Computed values

- Cu₂O₃ in Fdd2: PBEsol G_Hill 48.46 GPa, VRH Young's modulus 126.8 GPa, ν_H 0.308, polycrystalline P-wave velocity 5.409 km s⁻¹, transverse elastic wave velocity in the polycrystal 2.850 km s⁻¹